Calculated properties

Task: estimate the linear response in PBEsol result for LiRuAl2 (Fm-3m, No. 225).
Answer: electron-phonon coupling λ 0.38

Task: estimate the r2SCAN+D4 result for Li3Ge4Cl11 (C2, No. 5).
Answer: volume 25 Å³ per atom